Simulation summary

Compound, Space group, Method, Result
1T-Nb2CS2, -, r²SCAN+rVV10, interband ε2 (0.5 eV) 48; interband ε2 (0.75 eV) 22; interband ε2 (1 eV) 7.2; interband ε2 (1.25 eV) 4.6; interband ε2 (1.5 eV) 4.0; interband ε2 (2 eV) 5.4
Sr2MgZn3Al4, "P-4m2, No. 115", r2SCAN meta-GGA, interband ε2 (3 eV) 14; interband ε2 (5 eV) 4.0